Calculated properties

As3Ca6O2 (space group Fmmm, No. 69)
functional: DFT-r2SCAN
average DOS within approximately ±0.4 eV of the Fermi level: 0.518 states/eV per atom

O5SiTiZn (space group Cc, No. 9), Al dopant on a Zn site (AlZn), substitution level 1/4
functional: DD-r2SCANH
remark: doubtful
calculated largest energy gap near the Fermi level: 3.224 eV

CoFeHfSi2 (space group I-4m2, No. 119), Mn dopant on a Co site (MnCo), substitution level 1/5
functional: DFT-PBEsol
average DOS within approximately ±0.4 eV of the Fermi level: 0.607 states/eV per atom
spin polarization P close to the Fermi level: -7.48 %
net spin magnetization integrated over the cell: 2.407 μB
maximum atom-resolved spin moment: 1.659 μB

Bi5Se8 (space group F-43m), (001) surface, 11.9 Å film
functional: DFT-r2SCAN
average DOS within approximately ±0.2 eV of the Fermi level: 0.394 states/eV per atom